Computed values

Calculations on W3ReS4Te4 [Pm] with PBE+D3(BJ) yield a N(E) within ~0.4 eV of E_F of 0.364 states/eV per atom.

With DFT-PBEsol, we obtain for Sc4GaN5 [R-3m] (remark: doubtful: the gap is so narrow that the bands may be inverted) a m_h* (harmonic average over directions) of 0.608 m₀.

Calculations on K2Mn6O7 [P4_2/mnm] with PBE+U yield a maximum atom-resolved spin moment of 4.560 Bohr magnetons.

Calculations on Ge3Sn [P6_3mc] with DFT-PBEsol (remark: doubtful) yield a N(E) within ~0.2 eV of E_F of 0.059 states/eV per atom.

With PBE+D3(BJ), we obtain for WSe3 [P-42_1m] (-1.6% biaxial strain in the (001) plane) an average volume per atom of 32.7 Å³ per atom.

With PET-MAD-S 1.6 (machine-learned potential), we obtain for PdNi6Cu2Sn3 [P-3m1] (at 1.5 GPa) an average volume per atom of 13.1 Å³ per atom.

With PET-OMat-S (machine-learned potential), we obtain for MnFePt4Al2 [R-3m] an elastic tensor component C11 of 205.4 GPa, an elastic tensor component C12 of 174.4 GPa, an elastic tensor component C13 of 130.8 GPa, an elastic tensor component C33 of 258.0 GPa and an elastic tensor component C44 of -20.24 GPa.

With DFT-PBE, we obtain for AgAl3 [Cmmm] a N(E) within ~0.2 eV of E_F of 0.341 states/eV per atom and a mean carrier speed at the Fermi energy of 10.54 10⁵ m/s.